Ni₆GaAs in P4/mmm, No. 123 by r²SCAN → mean Bader atomic volume of nickel 10.7 Å³, mean Bader atomic volume of gallium 10.9 Å³, mean Bader atomic volume of arsenic 13.7 Å³
Ba2Zn3Al4Sn in P-4m2 by r²SCAN → real dielectric function ε1(633 nm) 1.9, imaginary dielectric function ε2(633 nm) 26